Simulation summary

α-cristobalite SiO2(101) surface with 4.9 single silanol groups per nm², band of the antisymmetric Si-C stretch of CH3 bonded to Si (mixed with the rock of CH3 bonded to Si; one mode per cell) at the reacting site after the step O-H* + SiMe3(NMe2) → O-SiMe3* + HNMe2, cell covering 1.6 square nanometres
functional: r2SCAN+rVV10
remark: the product may have lower forms
⟨d⟩ of the stretching bonds: 1.861 Å
longitudinal interatomic force constant (Cartesian IFC) of the bond: 15.1 eV/Å²